Calculated properties

DFT-r2SCAN run on Bi2TeO6 in P2_1/c finished: number of electrons in occupied 6s states per Bi atom = 1.8, occupied Bi 6s band center relative to the valence band maximum = -7.74 eV, number of electrons in occupied 6p states per Bi atom = 1.3, occupied Bi 6p band center relative to the valence band maximum = -3.02 eV, number of electrons in occupied 5s states per Te atom = 0.7, occupied Te 5s band center relative to the valence band maximum = -9.08 eV
r2SCAN+rVV10 run on V2PdTe6 in C2/m finished: 4d-projected local density of states at the Fermi level per eV per palladium atom = 0.10, 3d-projected local density of states at the Fermi level per eV per vanadium atom = 0.55, 5s-projected local density of states at the Fermi level per eV per tellurium atom = 0.004, 5p-projected local density of states at the Fermi level per eV per tellurium atom = 0.19
r2SCAN shifted to the HSE06 gap run on USr2Rb2O6 in C2/m finished: photon energy hν at the 1 per micron onset of direct absorption = 4.85 eV, computed optical absorption onset relative to Eg = 0.62 eV, photon energy hν at the 10 per micron onset of direct absorption = 5.18 eV, direct absorption coefficient at 589 nm = 0.00 per μm, η_max of an ideal 0.5 μm thick solar cell (direct transitions only) = 0.0 %
DFT-r2SCAN run on NaIrAs in P4/nmm finished: density of states at the Fermi level with spin-orbit coupling = 0.65 per eV per atom